According to r²SCAN+rVV10//rev-vdW-DF2, Ta(CH3CH(CH2)CH3)F4/Al3Ta(110) (Al-terminated) (remark: the same calculation in rev-vdW-DF2 missed its lab check) has a ΔE_form (ref. Ta(s), CH4(g), HF(g), H2(g)) of -4.08 eV.

According to LAK on r²SCAN geometries, an O atom (bonded to 2 In, 1 Ga and 1 Zn; 3.62 Å from the defect) at interstitial H (charge -1; as a hydroxyl; nearest metals Zn at 2.4 Å, Ga at 2.5 Å, Ga at 2.7 Å, Zn at 2.9 Å and Zn at 2.9 Å) in amorphous InGaZnO4 (remark: such values missed their lab check; a learned potential made the glass; it may ionize in a larger cell; metals trap two of the electrons, and in HSE06 such forms are almost never as stable as charge +1) has a nuclear quadrupole coupling constant C_Q of ¹⁷O of 3.28 MHz.

At the HSE06//r²SCAN+rVV10 level, the reaction OH(surface) + 1/2 Cl2(g) → Cl(surface) + 1/2 O2(g) + 1/2 H2(g) on chlorine-exchanged hydroxylated α-Al2O3(0001) (15.3 bridging OH nm⁻², 10.2 nm⁻² of them replaced by Cl) (surface area of 1.37 nm² per cell) (remark: not checked against measurements; a rebuilt layer, which a real surface needn't reach) shows a mean reaction energy between zero coverage and this coverage of 1.93 eV.

At the transition-state theory on r²SCAN+rVV10 level, the reaction Mo(cht)(CO)3 → C10H7MoO3* + H* (by C-H scission; Mo(cht)(CO)3 = tricarbonyl(cycloheptatriene)molybdenum) on clean Pt(111) surface (1.07 nm² slab cell, gas phase at 10 Pa) (remark: this method missed its lab check on sticking probabilities; a lower, reacted state exists; assumes that the H is carried off; crowded by its periodic images; its electronic state is in doubt; the adsorbed molecule has a nearly broken bond) shows a base-10 logarithm of the per-site net rate in s⁻¹ at 150 °C, assuming no competing reactions of 1.3, a base-10 logarithm of the per-site net rate in s⁻¹ at 250 °C, assuming no competing reactions of 3.6, a base-10 logarithm of the per-site net rate in s⁻¹ at 350 °C, assuming no competing reactions of 4.1 and a base-10 logarithm of the per-site net rate in s⁻¹ at 450 °C, assuming no competing reactions of 4.1.

At the B3LYP-D4/C-PCM with 12 explicit outer waters level, [Si(H2SiO4)(H3SiO4)(OH)2]⁻(aq) (tetrahedral, singlet, ligand bound by 2 O, protonated at O ×5; ligand, in any protonation state: silicate) shows an average distance from silicon to the oxygen donor atoms of the ligand of 1.627 angstrom, an average Si–OH bond length of 1.631 angstrom, a number of hydrogen bonds accepted from the solute by outer-shell water molecules of 6 and a number of H-bonds accepted from outer-shell waters of 8.

According to r²SCAN+rVV10, W(CO)6 precursor or reactant on an unpassivated monoclinic HfO2(-111) surface (non-dissociative adsorption, θ = 0.76 nm⁻²) has a slab deformation energy of 1.67 eV, a molecular deformation energy on adsorption of 2.27 eV, an E_int between the deformed adsorbate and surface of -5.46 eV and an adsorption energy contribution from nonlocal vdW correlation of -0.66 eV.

According to CCSD(T)//ωB97X-D3(BJ), the addition RuO4(g) + SiH4(g) → RuO2(SiH3O)(OH)(g) (remark: not checked against measurements; its basis overbinds saddles with such heavy atoms, so the barrier is probably too low) has an activation enthalpy ΔH‡ at 298 K for the singlet pathway from isolated reactants of 32.3 kJ/mol.

According to r²SCAN+rVV10, an IrAl(110)/FE-ZrO2(001) (Pca2_1)/IrAl(110) junction at zero bias (short circuit) (monodomain film of 8 cation layers, abrupt interfaces, IrAl in the CsCl structure strained to match it, cubic fluorite as the nonpolar reference, layer 1 at the tail of the polarization vector) (remark: not checked against measurements) has a mean QTAIM charge of the cations in cation plane 1 of 2.54 e, a mean QTAIM charge of the cations in cation plane 2 of 2.68 e, a mean QTAIM charge of the cations in cation plane 3 of 2.68 e, a mean QTAIM charge of the cations in cation plane 4 of 2.68 e, a mean QTAIM charge of the cations in cation plane 5 of 2.68 e and a mean QTAIM charge of the cations in cation plane 6 of 2.68 e.

At the transition-state theory on rev-vdW-DF2//r²SCAN+rVV10 level, the reaction HfCl4 → HfCl3* + Cl* at a full inhibitor layer of butanethiol (bound by BuSH → C4H9S* + H*; 4.4 per nm²) on NiSi(010) (bare, space group Pnma, shortest axis b) (1.13 nm² slab cell, gas phase at 10 Pa) (remark: not checked against measurements; from a constrained structure, not a true saddle; other bonds change too; the product can fall back, so it assumes a further step that takes 1 s; the slab has a lower form; with estimated vibrations) shows a base-10 logarithm of the per-site net rate in s⁻¹ at 150 °C, assuming no competing reactions of -18.7, a base-10 logarithm of the per-site net rate in s⁻¹ at 250 °C, assuming no competing reactions of -17.7 and a base-10 logarithm of the per-site net rate in s⁻¹ at 350 °C, assuming no competing reactions of -16.9.

According to ωB97M-V/C-PCM//B3LYP-D4, Ge-Si bond breaking by H2O in the water-solvated GeH2(SiH3)-SiH3 cluster model of SiGe (direct pathway with no adduct intermediate, in pure water, 3 extra water molecules treated explicitly) (remark: this method missed its lab check) has a ΔGRC relative to isolated reactants (T = 25 °C) of 30.5 kJ/mol, a TS1 Gibbs energy minus the sum of the isolated reactant Gibbs energies (Ge-O formation, Ge-Si scission, T = 25 °C) of 205.0 kJ/mol, a Gibbs energy with respect to the infinitely separated reactants of the intermediate with the bond cleaved and a new group attached to the centre at 25 °C of 198.9 kJ/mol and a G(product complex) − G(separated reactants) at 25 °C of 33.5 kJ/mol.

According to PBE0-D3(BJ)//ωB97X-D3(BJ), the gas-phase dissociative electron attachment e⁻ + Ti(NMe2)(OH)3 → Ti(OH)3⁻ + NMe2 (remark: not checked against measurements) has a thermodynamic energy threshold E_thr at 0 K of 2.86 eV.

According to ωB97M-V/SMD//B3LYP-D4, the oxidation in water of the germanium–hydrogen bond of GeH(GeH3)2-H, a cluster representing germanium, by H2O2 (1 further explicit water, etchant at 1 mol/L, one-step oxidation) (remark: this method missed its lab check; B3LYP-D4 and ωB97M-V disagree, so the saddle may be misplaced; probably too high, as this functional overestimates saddles with a long O-O bond; ωB97M-V's barriers for Ge and SiGe are far above those from measured etch rates) has a gas-phase electronic energy term in the Gibbs free energy barrier ΔG‡ at 25 °C of 141.0 kJ/mol, a solvation contribution to the Gibbs free energy of activation (implicit solvent, 25 °C) of -9.8 kJ/mol, a ZPE part of the Gibbs barrier (25 °C) of -9.6 kJ/mol, a thermal enthalpy term in the activation free energy at 25 °C of 4.3 kJ/mol and an activation entropy term −TΔS‡ at 25 °C of 37.5 kJ/mol.

At the PBEsol + Landauer transport level, the asymmetric 105° grain boundary (-1 -7 0)/(0 0 1) in C49 ZrSi2 (remark: the same calculation in r2SCAN missed its lab check on pure metals' clean boundaries; may not be converged) shows an area-specific resistance of 4.16 fΩ m², an average reflection probability R for electrons incident from the (-1 -7 0) grain of 48.8 %, an average reflection probability R for electrons incident from the (0 0 1) grain of 64.4 % and an areal Landauer conductance of 0.1360 ×10¹⁵ S/m².

According to CCSD(T)//ωB97X-D3(BJ), the BCl(OSiH3) + Cl channel of gas-phase BCl2(OSiH3) dissociation (remark: not checked against measurements) has a BDE at 0 K of 5.10 eV.

According to ωB97M-V without VV10//ωB97X-D3(BJ), gaseous AlCl(OEt) (name: chloro(ethoxo)aluminium) has a permanent dipole moment of 1.02 D.

According to r²SCAN, nitrogen impurity at the CSL Σ9 (114)[1-10] symmetric tilt boundary in fcc iridium (ground-state solute position, one solute per 1.25 nm² of boundary) has a d_min(N-Ir) at the N solute of 2.02 angstrom, an atoms-in-molecules (AIM) charge of the N solute atom of -0.94 e and a nitrogen solute atomic volume from Voronoi analysis of 10.8 Å^3.

According to rev-vdW-DF2//r²SCAN+rVV10, the reaction Ru(EtCp)2 → C14H17Ru* + H* (by C-H scission; Ru(EtCp)2 = bis(ethylcyclopentadienyl)ruthenium) at a full inhibitor layer of 1,3-dimethylimidazol-2-ylidene (bound by IMe → C5H7N2* + ½ H2; 3.8 per nm²), less one molecule per cell, on clean Ru(0001) surface (A = 1.57 nm² per cell) (remark: not checked against measurements) has a ΔETS (vs. separated reactants) of 0.41 eV, an ETS − EIS, with the adsorbed state as initial state (IS) of 1.26 eV, a ΔETS, inhibited minus uninhibited surface, each at its best site of 2.24 eV and a reaction energy from the separated reactants to the adsorbed products of -0.17 eV.

According to PBEsol + dilute-defect thermodynamics, a titanium antisite on the silicon site in TiSi2 [Cmcm] (Wyckoff 4c site of Si, shortest interatomic distance 2.51 Å (to Si)) (remark: not checked against measurements) has a low-temperature effective formation energy at exact stoichiometry of 2.95 eV.

At the RPBE//rev-vdW-DF2 level, the decomposition of adsorbed Si3H8 to adsorbed SiH3SiH2SiH2 and adsorbed H on silicon-terminated tetragonal MoSi2(112) with 16.9 extra silicon atoms preadsorbed per square nanometer (in-plane cell area 1.24 nm²) (remark: the layer has a lower arrangement that the search missed; the surface itself rearranges; counts from the reactant's rearranged layer) shows a transition-state energy referenced to the vapor-phase reactant of 1.06 eV and a change in transition-state energy from the clean surface, with both energies relative to the gas of 0.33 eV.

At the r²SCAN level, one B atom captured by the Al monovacancy in NiAl [Pm-3m] (B coordinated by 8 Ni and 6 Al, vacancy formation energy included, B referenced to α-rhombohedral boron and removed Al to elemental Al) (remark: not checked against measurements) shows a solution energy E_sol excluding zero-point energy of 2.34 eV.

At the r²SCAN+rVV10 level, the reaction GaBr3* → Ga vacancy + GaBr3(g) at a top Ga atom (originally bonded to 3 F and 2 O) on fluorinated beta-Ga2O3(010), 11.6 F/nm² (surface area of 1.37 nm² per cell) (remark: not checked against measurements; a state may be metastable; the surface is metastable, as it has a lower form) shows a ΔE_des of the etch product of 3.60 eV.

At the optB88-vdW//rev-vdW-DF2 level, cyclo-CH(O)CH2CH2CHCHCH2CH2CH_ads at the Cu(111) surface (remark: the same calculation in rev-vdW-DF2 missed its lab check) shows a reaction energy to form it from the gases H2O, CH4 and H2 of 7.97 eV.

At the rev-vdW-DF2 level, atomic O on Br-precovered Mo(110) (6.2 Br/nm²) (in-plane cell area 1.12 nm²) shows a net QTAIM charge on the adsorbate of -1.07 e, a ΔΦ (after minus before adsorption) of 0.09 eV and a highest harmonic wavenumber of the adsorbate of 492 cm⁻¹.

At the r²SCAN with semicore states level, an O atom (bonded to 4 In at 2.16 to 2.40 Å) in non-crystalline In–Ga–Zn oxide with [In]:[Ga]:[Zn] = 2:1:1 (non-defective cell, melt-quench realization 4) (remark: such values missed their lab check; a learned potential made the glass) shows a nuclear quadrupole coupling constant C_Q of ¹⁷O of -2.40 MHz.